Computed values

An N atom (bonded to 2 H and C, and to Si of the surface; donating an H bond to N) of intact adsorbed aniline on a-Si₃N₄ whose surface holds 4.3 F and 4.3 NH per nm² (adsorbed at a surface density of 0.86 × 10¹⁴ per cm²) was studied in PBEsol ΔSCF on r2SCAN+rVV10 geometries (remark: its lab check passed, but had no case like this; one small patch, and a learned potential made the glass; the surface is metastable, as it has a lower form), where its core-level N 1s binding energy (from the vacuum level of the adsorbate-free surface, calibrated to one measured line) equals 405.54 eV and its core-level N 1s binding-energy shift (relative to the substrate's own line) equals 2.60 eV.
Within HSE06 ΔSCF on r2SCAN+rVV10 geometries, an N atom (bonded to 2 C and Mo, and to Hf of the surface) of intact adsorbed Mo(NMe2)4 on amorphous HfO₂ bearing 6.7 OH groups per square nanometer (adsorbed at a surface density of 0.84 × 10¹⁴ per cm²) (remark: its lab check passed, but had no case like this; one small patch, and a learned potential made the glass; a lower magnetic state wasn't used; at best metastable, as a reacted form is lower) is found to have a core-level N 1s binding energy (from the vacuum level of the adsorbate-free surface, calibrated to one measured line) of 402.31 eV.